Computed values

hafnium copper silicide Hf₃Cu₄Si₄ (Immm), (110) surface plane | DFT (r2SCAN) | γ_surf: 1.73 J m-2
Li₃Sb (trilithium antimonide) (P6₃/mmc) | r2SCAN+rVV10 | largest eigenvalue of κ_lat (r2SCAN, phonon BTE, T = 300 K): 3.14 W/m-K
Nd₂Co₃Al₉ intermetallic (Cmcm) | DFT (r2SCAN) | ρph(300 K) along the best-conducting direction (r2SCAN): 37.51 μΩ·cm
Cl1 O4 Rb1 S1 Zn1 (P2₁/c) | strained cells' levels (r2SCAN, without spin-orbit coupling) | CBM deformation potential E_def: 1.7 eV